Calculated properties

Task: estimate the GW (G0W0@r2SCAN) result for ordered GeS0.25Se0.75 [P2_1/m, monoclinic].
Answer: calculated direct band gap 1.452 eV

Task: estimate the HSE06 result for the Sb_S defect (5-fold site) in CaCuS3Sc [Cmcm, orthorhombic] (1-in-18 replacement).
Answer: calculated largest energy gap near the Fermi level 1.107 eV and calculated E_LUMO − E_HOMO 0.000 eV

Q: What does HSE06 give for the (100) surface of Si2WZr2 [P4/mbm, tetragonal] (10.0 Å thick film)?
A: The calculated energy band gap is 0.0 eV.

Task: estimate the LDA result for NbRhNi [Amm2].
Answer: electronic DOS in a window of about ±0.2 eV centered on the Fermi energy 0.616 states/eV per atom